Computed values

LaNi₂Al₅ intermetallic [Immm, orthorhombic] by anisotropic Eliashberg theory in r2SCAN -> superconducting temperature by anisotropic Eliashberg theory in r2SCAN, with any correction for spin-orbit coupling 0.0 K
HgZn₃O₄ (mercury zinc oxide) [Pmn2₁, orthorhombic] by r²SCAN -> density 7.33 g/cm³, energy above competing phases 54 meV/atom, cohesive energy 3.30 eV/atom
CeScSb [I4/mmm] by r²SCAN -> density 6.00 g/cm³, cohesive energy 4.50 eV/atom
SrY₂O₄ (strontium yttrium oxide) [Cmcm, orthorhombic] by r²SCAN -> bulk modulus 128 GPa
SrZn₂BeO₄ (strontium zinc beryllium oxide) [I4̄2m, tetragonal] by r²SCAN -> magnetic moment 0.0 μB per atom
Gd3SbO7 [Cmcm], temperature: 300, mass of: Gd, mass: 88.9 by Boltzmann equation in r2SCAN, with Gd's mass set to 88.9 (remark: without scattering by spins) -> mean lattice thermal conductivity at 300 K by the Boltzmann equation in r2SCAN, with one element's mass changed 2.58 W/(m K), lattice thermal conductivity in its best direction at 300 K by the Boltzmann equation in r2SCAN, with one element's mass changed 3.50 W/(m K), lattice thermal conductivity in its worst direction at 300 K by the Boltzmann equation in r2SCAN, with one element's mass changed 2.00 W/(m K), ratio of the best direction's lattice thermal conductivity to the worst's at 300 K by the Boltzmann equation in r2SCAN, with one element's mass changed 1.76, mean lattice thermal conductivity with one isotope of each element at 300 K by the Boltzmann equation in r2SCAN, with one element's mass changed 2.58 W/(m K), lattice thermal conductivity along a at 300 K by the Boltzmann equation in r2SCAN, with one element's mass changed 2.00 W/(m K)
LiInGe₂O₆ [C2/c, monoclinic] by HSE -> theoretical least direct gap 4.64 eV
InGaSeS2 [Cmc21] by r2SCAN+rVV10 -> magnetic moment 0.0 μB per atom
Sr₂Fe₂O₅ (strontium iron oxide) [Ima2, orthorhombic] by r2SCAN+U, with HSE06's ε∞ -> highest vibration at Γ, with the longitudinal shift 715 cm⁻¹
LaBi₂O₄I [P4/mmm, tetragonal] by r2SCAN+rVV10 -> lattice thermal conductivity along a at 300 K by the Boltzmann equation in r2SCAN 8.52 W/(m K), lattice thermal conductivity along b at 300 K by the Boltzmann equation in r2SCAN 8.52 W/(m K), lattice thermal conductivity along c at 300 K by the Boltzmann equation in r2SCAN 1.65 W/(m K), free path beyond which half of the heat is carried at 300 K by the Boltzmann equation in r2SCAN 24.0 nm, mean lattice thermal conductivity with one isotope of each element at 300 K by the Boltzmann equation in r2SCAN 6.23 W/(m K), share of the heat-carrying phonons' scattering that is by four-phonon collisions at 300 K by the Boltzmann equation in r2SCAN 15.2 %
Y₂O₂(O₂) [C2/m, monoclinic], (111̄) face by r²SCAN -> surface energy 1.0 J/m²
Na2ZnSiO4 [Pc] by r²SCAN -> formation energy -2.3 eV per atom